Formula & Symmetry & Theory & Remark & Energy of formation [eV/atom] \\
\hline
V3ZrSi4 & Pm, #6 & revTPSS & doubtful: it includes the strain energy of another functional's geometry & -0.6 \\